First-principles data

Calculations on LiCu3Ge [P21/m] with r2SCAN yield a theoretical density of 7.33 g/cm3, an energy relative to competing phases of 42 meV per atom, a cohesive energy per atom of 3.53 eV per atom and an electronic DOS g(E<sub>F</sub>) of 0.24 per eV per atom. With r2SCAN, we obtain for γ-Fe<sub>23</sub>C<sub>6</sub> a theoretical density of 7.73 g/cm3, an energy relative to competing phases of 103 meV per atom, a cohesive energy per atom of 5.17 eV per atom and an electronic DOS g(E<sub>F</sub>) of 0.46 per eV per atom. With r2SCAN+U, we obtain for monoclinic Zn<sub>2</sub>Pd<sub>3</sub>O<sub>8</sub> [C2/m, no. 12] a theoretical density of 6.57 g/cm3 and an energy relative to competing phases of 17 meV per atom. With r2SCAN+U, we obtain for triclinic CuMn<sub>2</sub>(PO<sub>4</sub>)<sub>2</sub> [P-1, no. 2] a theoretical density of 3.92 g/cm3 and an energy relative to competing phases of -17 meV per atom. With r2SCAN, we obtain for trigonal SrCa<sub>2</sub>O<sub>3</sub> [P-3m1, no. 164] a theoretical density of 4.02 g/cm3, an energy relative to competing phases of 25 meV per atom and a cohesive energy per atom of 5.52 eV per atom. Calculations on orthorhombic MgCd<sub>2</sub>Te<sub>3</sub> [Imm2, no. 44] with r2SCAN yield a theoretical density of 5.04 g/cm3, an energy relative to competing phases of 1 meV per atom and a cohesive energy per atom of 2.51 eV per atom. Calculations on Y2PdSb2 [P63mc] with r2SCAN yield a theoretical density of 6.86 g/cm3, an energy relative to competing phases of 47 meV per atom, a cohesive energy per atom of 4.75 eV per atom and an electronic DOS g(E<sub>F</sub>) of 0.08 per eV per atom. Calculations on HgTh2N2 [I4/mmm] with r2SCAN yield a theoretical density of 10.60 g/cm3, an energy relative to competing phases of -34 meV per atom, a cohesive energy per atom of 5.90 eV per atom and an electronic DOS g(E<sub>F</sub>) of 0.32 per eV per atom. Calculations on hexagonal CaZnSn [P6<sub>3</sub>mc, no. 186] with r2SCAN yield a theoretical density of 5.26 g/cm3, an energy relative to competing phases of -55 meV per atom, a cohesive energy per atom of 2.86 eV per atom and an electronic DOS g(E<sub>F</sub>) of 0.09 per eV per atom. With r2SCAN, we obtain for orthorhombic Mn<sub>2</sub>B<sub>3</sub> [Cmcm, no. 63] a theoretical density of 5.77 g/cm3, an energy relative to competing phases of 34 meV per atom, a cohesive energy per atom of 5.34 eV per atom and an electronic DOS g(E<sub>F</sub>) of 0.43 per eV per atom. Calculations on trigonal Ti<sub>4</sub>Al<sub>2</sub>CO [P-3m1, no. 164] with HSE06 yield a theoretical density of 4.30 g/cm3 and an energy relative to competing phases of 56 meV per atom. With r2SCAN, we obtain for tetragonal HfZrSb [I4/mmm, no. 139] a theoretical density of 9.71 g/cm3, an energy relative to competing phases of -5 meV per atom, a cohesive energy per atom of 5.52 eV per atom and an electronic DOS g(E<sub>F</sub>) of 0.57 per eV per atom.